{"formula": "Ca1 Ga3 La1 O1 S6", "sg": "Cmm2", "xc": "DFT-r2SCAN", "energy gain upon hole self-trapping [eV]": 0.266, "hole polaron level above the VBM [eV]": 0.81}
{"formula": "K3NbTe4", "sg": "Pnma", "xc": "r2SCAN+rVV10", "remark": "no self-trapped carrier was found", "energy gain upon hole self-trapping [eV]": 0.00}
{"formula": "Ag2 Cd1 S2 Se2 Si1", "sg": "C2", "xc": "DFT-r2SCAN", "remark": "no self-trapped carrier was found", "energy gain upon hole self-trapping [eV]": 0.00}
{"formula": "Cd3ZnSe4", "sg": "I-42m", "xc": "r2SCAN+rVV10", "remark": "no self-trapped carrier was found", "energy gain upon hole self-trapping [eV]": 0.00}
{"formula": "Mg2 N3 P1", "sg": "Cmc2_1", "xc": "DFT-r2SCAN", "remark": "no self-trapped carrier was found", "energy gain upon hole self-trapping [eV]": 0.00}
{"formula": "Mg1 Te4 Zn3", "sg": "P-43m", "xc": "DFT-r2SCAN", "remark": "no self-trapped carrier was found", "energy gain upon hole self-trapping [eV]": 0.00}
{"formula": "Al1 Cu1 P2 S6", "sg": "R3", "xc": "r2SCAN+rVV10", "remark": "no self-trapped carrier was found", "energy gain upon hole self-trapping [eV]": 0.00}
{"formula": "B1 Cu2 Ga1 S4", "sg": "I-4", "xc": "DFT-r2SCAN", "remark": "no self-trapped carrier was found", "energy gain upon hole self-trapping [eV]": 0.00}